Computed values

formula; space group; case; functional; remark; average inverse relaxation time for phonon-defect scattering at 2 THz (mass term only) [ns⁻¹]; average inverse relaxation time for phonon-defect scattering at 3 THz (mass term only) [ns⁻¹]; average inverse relaxation time for phonon-defect scattering at 4 THz (mass term only) [ns⁻¹]; average inverse relaxation time for phonon-defect scattering at 6 THz (mass term only) [ns⁻¹]; average inverse relaxation time for phonon-defect scattering at 8 THz (mass term only) [ns⁻¹]; average inverse relaxation time for phonon-defect scattering at 12 THz (mass term only) [ns⁻¹]
3C-silicon carbide; F-43m, #216; Ta-on-C substitution, q = +1, Ta relaxed off-site, no electron–phonon scattering, defect density 1e20 cm⁻³; r2SCAN + T-matrix and Boltzmann transport; this method missed its lab check on dopants that give free carriers; 3.8; 47; 680; 140; 67; 78